Calculated properties

We ran RPBE//rev-vdW-DF2 on the reaction HCN* → CN* + H* on Ru(10-15) (remark: not checked against measurements) and found that its Δ_rE for separately adsorbed species is -0.46 eV. When fluorine at an interstitial site (F_i) in beta-gallium oxide [C2/m] (in the q = -1 charge state) is calculated with HSE06 hybrid DFT, the smallest eigenvalue of the on-site force-constant matrix of F is 7.5 eV/Å², the middle eigenvalue of the on-site force-constant matrix of F is 13.5 eV/Å² and the on-site force constant of F along the stiffest direction is 15.8 eV/Å². We ran r2SCAN meta-GGA on ordered Ge-for-Si substitution (1 per 32 Si sites) in silicon [Fd-3m] (electrically neutral I-43m cell of Si31Ge, shear loading along [11-2] on (111), fully relaxed apart from the imposed shear) and found that its shear stress (true) at 1.4% applied shear strain is 0.83 GPa, its shear stress (true) at 3.5% applied shear strain is 2.01 GPa, its shear stress (true) at 7% applied shear strain is 3.83 GPa, its shear stress (true) at 10.5% applied shear strain is 5.37 GPa, its shear stress (true) at 14% applied shear strain is 6.57 GPa and its shear stress (true) at 17.5% applied shear strain is 7.47 GPa. We ran LAK with a full core hole on r2SCAN geometries on a random O atom in amorphous In-Ga-Zn oxide (In:Ga:Zn = 2:2:1) (defect-free) (remark: such values missed their lab check; a learned potential made the glass) and found that its O K-edge onset (σ = 0.25 Mb, 1 eV broadening, calibrated to expt. ZnO peak, avg. of 32 sites) is 531.81 eV, its O K-edge onset (σ = 0.25 Mb, 1 eV broadening, calibrated to expt. ZnO peak, min. of 32 sites) is 530.79 eV, its 32-site maximum of the O K-shell photoabsorption threshold E_th (0.25 Mb crossing, 1 eV smearing, calibrated to the experimental ZnO peak position) is 533.32 eV, its 1σ width of the distribution of O K-edge absorption onset energies over 32 sites is 0.52 eV, its ⟨E_onset⟩ of O K-edge XAS over the 7 sites bound to 2 In and 1 Ga (σ = 0.25 Mb, 1 eV smearing, energy scale set by the measured ZnO peak) is 531.74 eV and its ⟨E_onset⟩ of O K-edge XAS over the 3 sites bound to 3 In and 1 Zn (σ = 0.25 Mb, 1 eV smearing, energy scale set by the measured ZnO peak) is 531.77 eV. When Ge (Fd-3m) with Si on 1.85% of the Ge sites (8.1×10²⁰ cm⁻³) (periodic array of neutral dopants, at the undoped r2SCAN lattice, no spin-orbit coupling, conduction band edge taken at L) is calculated with TASK on r2SCAN geometries (remark: not checked against measurements), the dopant scattering strength for electrons 0.25 eV from the band edge at scattering vector 0.64 Å⁻¹, as rms matrix element times cell volume is 22 eV Å³. We ran HSE06 hybrid DFT on an O vacancy near the interface of Al2O3 on Si(001) (0.2 Å into the amorphous Al2O3 from interface 1, the upper (001) face of Si against Al2O3, at a site bonded to 1 Al + 2 Si) (remark: one site in one model) and found that its spin-only total magnetic moment of the supercell, charge state 0 is 0.00 μ_B and its minimum silicon–silicon separation across the vacancy in the 0 charge state is 2.46 angstrom. When oxygen at an interstitial site (O_i) in tungsten carbide [P-6m2] (in equilibrium with H2O and H2 at 1 bar each, compound phases excluded) is calculated with r2SCAN+rVV10 on rescaled r2SCAN geometries (remark: not checked against measurements), the common logarithm of the equilibrium O-to-host atom ratio in solid solution at 100 °C is -60.4, the common logarithm of the equilibrium O-to-host atom ratio in solid solution at 400 °C is -34.7 and the common logarithm of the equilibrium O-to-host atom ratio in solid solution at 800 °C is -22.7. When the reaction Rh(CH2CHCH2)(CH2CHCH)* → Rh(CH2CHCH2)* + CH2CHCH* on Al/Rh-terminated RhAl(110) is calculated with rev-vdW-DF2 (remark: this method missed its lab check; no saddle, as the path falls straight to the products), the proposed-path barrier height above the adsorbed initial state is 1.14 eV. When NbNiP2 [Pnma] (r2SCAN structure, axes b < a < c) is calculated with r2SCAN + Boltzmann transport with a constant relaxation time (remark: this method missed its lab check on Hall coefficients for a constant mean free path), the low-field Hall coefficient R_0 for H ∥ a at T = 295 K is 12.5 ×10⁻¹⁰ m³/C, the initial slope dρ_H/dB of the ordinary Hall resistivity for B ∥ b at 295 K (negative if electron-like) is 2.18 ×10⁻¹⁰ m³/C, the R_H (ordinary, B → 0, B ∥ c, T = 295 K, negative if electron-like) is 1.06 ×10⁻¹⁰ m³/C and the ordinary R_H at 295 K (low-field limit, directional average, negative if electron-like) is 5.24 ×10⁻¹⁰ m³/C. When H2 adsorbed on a full inhibitor layer of aniline (bound by aniline + OH* → C6H6N* + H2O; 3.6 per nm²) on OH-terminated wz-CoO(0001), 5.7 bridge-bonded OH per nm², a model for cobalt's native oxide (cell footprint 1.40 nm²) is calculated with r2SCAN+rVV10 (remark: includes a rearrangement of the surface; the reference surface relaxed to a lower form), the closest-contact distance r_min from adsorbate H to surface H is 2.37 angstrom and the net Bader charge of the adsorbed molecule is -0.01 e. When an In atom (bonded to 6 O at 2.10 to 2.28 Å) (the higher in coupling of 2 such) in In-Ga-Zn oxide (amorphous, 1:1:2 metal atomic ratio) (no defects, quench #6) is calculated with r2SCAN meta-GGA (remark: such values missed their lab check, which had only other elements; a learned potential made the glass), the ¹¹⁵In C_Q is 94 MHz and the quadrupolar asymmetry is 0.60. We ran PBE0-D3(BJ)//ωB97X-D3(BJ) on the gas-phase dissociative electron attachment e⁻ + TiCl3(OtBu) → TiCl2(OtBu)⁻ + Cl (remark: not checked against measurements) and found that its thermodynamic threshold (T = 0 K) is 2.72 eV. We ran optB88-vdW//r2SCAN+rVV10 on the reaction aniline → C6H6N* + H* (by C-H scission, with the H going to the surface's O) on Mo(110), with half a layer of O in threefold hollows (2×1) (1.12 nm² cell) (remark: r2SCAN+rVV10 missed its lab check on barriers) and found that its energy barrier with respect to the adsorbed state is 1.23 eV and its apparent activation energy relative to the separated reactants is -0.13 eV. When the reaction CH3C(CH2)OH* → CH3C(CH)OH* + H* on Ir(111) is calculated with optB88-vdW//rev-vdW-DF2 (remark: the same calculation in rev-vdW-DF2 missed its lab check), the energy barrier for the surface reaction from the adsorbed initial state is 0.64 eV and the energy of the activated complex relative to the reactant in the gas phase is -0.89 eV. We ran HSE06 hybrid DFT on interstitial H in amorphous InGaZnO4 (cooled at 3 K/ps) (remark: a learned potential made the glass; probably too shallow; leaves out levels buried in the valence band) and found that its σ of the occupied KS level of H over sites, charge -1 is 0.18 eV. We ran HSE06 hybrid DFT on a nitrogen-on-silicon antisite defect (NSi) in beta-silicon nitride (overall spin moment 1 μB when the defect charge is 0, 0 μB when it is -1, metastable arrangement when it is 0) (remark: from an extrapolated curve; such barriers missed their lab check, and real ones can be far lower) and found that its hole capture barrier E_b (classical, CCD, initial charge state q = -1) is 0.31 eV.